Within r²SCAN+rVV10, the band of the Ge-H stretch of GeH3 bonded to Si (4 modes per cell) at the reacting site after the step Ge2H6(g) → GeH3* + GeH3* (at two top atoms that face each other across a trough (bare Si and bare Si)) on Si(110) surface with all other sites capped by H (1.3 nm² cell) (remark: not checked against measurements; the product may have lower forms) is found to have an out-of-plane IR intensity per cell of 60 km/mol.

An F atom (bonded to 2 In of the surface) of reacted XeF2 (split into FXe (on O) and F (on In)) on clean In2O3(111) (bixbyite, space group Ia-3) (coverage 0.56 per nm²) was studied in r²SCAN+rVV10 (remark: other products may be lower), where its d_min(F_ads–In_surf) equals 2.21 Å, its d_max(F–In_surf) equals 2.33 Å and its height along the surface normal, measured from the adsorbate-free slab's topmost heavy atom equals 0.3 Å.

Within r²SCAN+rVV10, the band of the symmetric C-H stretch of CH2 bonded to C and Si (one mode per cell) at the reacting site after the step O-H* + O-Si(nPr)Cl2* → (O)2Si(nPr)Cl* + HCl (earlier: Si(nPr)Cl3 binds at O-H and loses Cl as HCl) on SiO2 (amorphous, surface OH: 4.1 nm⁻²) (1.5 nm² cell) (remark: such values missed their lab check in r2SCAN+rVV10; one small patch, and a learned potential made the glass; the product may have lower forms) is found to have a ν̃_harm of 3000 cm⁻¹, an anharmonicity-corrected wavenumber (Morse model) of 2870 cm⁻¹ and a harmonic frequency ω of the deuterated analog (D for H) of 2181 cm⁻¹.

the reaction SiHCl3* → SiCl3* + H* on Si-terminated C54-TiSi2(111) precovered with 3.9 (Cp) per nm² (1.82 nm² cell) was studied in optB88-vdW//rev-vdW-DF2 (remark: the same calculation in rev-vdW-DF2 missed its lab check on clean surfaces' barriers; the layer has a lower arrangement that the search missed; DFT didn't follow the whole path; the saddle is mainly another motion than the bond's breaking; the clean surface's cell may differ in width; the clean surface's value is doubtful; it binds differently on the clean surface), where its change in transition-state energy from the clean surface, with both energies relative to the gas equals 1.58 eV.